According to transition-state theory on r²SCAN+rVV10, (cyclopentadienyl)tris(dimethylamido)hafnium adsorbed on (0001)-oriented hexagonal La2O3 with a hydroxyl-terminated surface carrying 10.0 OH sites per nm² (surface cell area 1.20 nm², p = 10 Pa) (remark: not checked against measurements; includes a rearrangement of the surface; the slab has a lower form; the surface has many forms, and lower ones may exist) has a log10 of the equilibrium site occupancy (fraction of sites) by the intact molecule at 250 °C, neglecting reactions of -6.3.
According to r²SCAN+rVV10, the reaction Ru(tmm)(CO)3 → Ru(tmm)(CO)2* + CO* (Ru(tmm)(CO)3 = tricarbonyl(trimethylenemethane)ruthenium) at a full inhibitor layer of 1,3-diisopropylimidazol-2-ylidene (bound by IiPr → C9H15N2* + ½ H2; 1.9 per nm²), less one molecule per cell, on clean Ru(0001) surface (in-plane cell area 1.57 nm²) has a Bader charge on the reacting C atom in the transition state of 0.61 e.
According to optB88-vdW//r²SCAN+rVV10, H2 adsorbed on OH-terminated a-HfO2 (6.7 groups/nm²) with WCl5 dissociatively chemisorbed as WCl4* + Cl* (in-plane cell area 1.19 nm²) (remark: not checked against measurements; one patch of a glass that a learned potential made) has a molecular adsorption energy, E(surface + molecule) − E(surface) − E(molecule) of -0.04 eV.
At the r²SCAN+rVV10 level, tris(dimethylamino)silane adsorbed on a full inhibitor layer of aniline (bound by aniline → C6H6N* + ½ H2; 2.7 per nm²), less one molecule per cell, on clean W(110) surface (in-plane cell area 1.48 nm²) (remark: not checked against measurements) shows a molecular adsorption energy, E(surface + molecule) − E(surface) − E(molecule) of -1.11 eV.
At the transition-state theory on rev-vdW-DF2//r²SCAN+rVV10 level, the reaction O-H* + Ru(dmbd)(CO)3 → O-Ru(CO)3(dmbd·H)* (Ru(dmbd)(CO)3 = tricarbonyl(2,3-dimethylbutadiene)ruthenium) on (0001) face of 4H-SiC with a single OH on every outermost silicon (surface cell area 0.98 nm², p = 10 Pa) (remark: this method missed its lab check on sticking probabilities; on the hexagonally stacked one of this polytype's two terraces; the product can fall back, so it assumes a further step that takes 1 s; with estimated vibrations) shows a log10(net TOF / s⁻¹) at 150 °C, without competing reactions of -28.6, a log10(net TOF / s⁻¹) at 250 °C, without competing reactions of -26.3, a log10(net TOF / s⁻¹) at 350 °C, without competing reactions of -24.6 and a log10(net TOF / s⁻¹) at 450 °C, without competing reactions of -23.4.
According to r²SCAN+rVV10, tris(cyclopentadienyl)lanthanum adsorbed on a full inhibitor layer of butanethiol (bound by BuSH → C4H9S* + ½ H2; 5.6 per nm²) on bare (100) face of TiN (in-plane cell area 1.78 nm²) (remark: not checked against measurements; the reference layer relaxed to a lower form) has a molecular adsorption energy, E(surface + molecule) − E(surface) − E(molecule) of -0.72 eV.
According to transition-state theory on r²SCAN+rVV10, the reaction MoCl5 → MoCl4* + Cl* (opening one of the surface's Si-Si bonds) on Si(100)-2×1:Cl, with a single Cl on every dimer atom (surface cell area 1.18 nm², p = 10 Pa) (remark: this method missed its lab check on sticking probabilities; a spin crossing wasn't calculated; an upper limit; the path runs on past a lower product; the product can fall back, so it assumes a further step that takes 1 s; with estimated vibrations) has a log10(net TOF / s⁻¹) at 150 °C, without competing reactions of -23.8, a log10(net TOF / s⁻¹) at 250 °C, without competing reactions of -21.7, a log10(net TOF / s⁻¹) at 350 °C, without competing reactions of -20.3 and a log10(net TOF / s⁻¹) at 450 °C, without competing reactions of -19.2.
According to transition-state theory on HSE06-D3(BJ)//r²SCAN+rVV10, the reaction O-H* + MoCl5 → O-MoCl4* + HCl at a full inhibitor layer of acetic acid (bound by AcOH + OH* → C2H3O2* + H2O; 3.4 per nm²) on amorphous WO3, OH coverage 4.1 nm⁻² (native WOx model) (surface cell area 1.46 nm², p = 10 Pa) (remark: not checked against measurements; a product has no bond to the surface, and might desorb; a surface atom is drawn up, over an unknown barrier; its electronic state is in doubt; may be too low, as electrons probably enter the slab's coarsely sampled conduction band; one patch of a glass that a learned potential made; with estimated vibrations) has an activation energy from the local Arrhenius slope for gaseous product desorption at 400 °C of 0.26 eV and a lg(k_des/s⁻¹) for gaseous product desorption, T = 400 °C of 12.7.